formula & case & theory & remark & Franck–Condon level for 0 → -1 above the valence band top of 4H-SiC [eV] & E(q = -1, geometry of q = 0) − E(q = -1, relaxed geometry) [eV] & Franck–Condon level for -1 → 0 above the valence band top of 4H-SiC [eV] & E(q = 0, geometry of q = -1) − E(q = 0, relaxed geometry) [eV] & ΔQ = (Σ m$_{i}$ ΔR_i²)^½ between charge states 0 and -1 [amu^½ Å] \\
\hline
interstitial H close to the interface of a nitrided SiO$_{2}$ layer on 4H-SiC(11$\bar{2}$0) & distance to interface 1 = 2.1 Å, in a-SiO$_{2}$, CN(N) = 1 at q = +1, CN(Si) = 1 at q = -1 & DFT-HSE06 & one site in one model; a metastable level; its rebonding leaves an atom further out short of a bond; this method missed its lab check; includes rebonding & 2.35 & 0.65 & -0.18 & 1.89 & 9.2 \\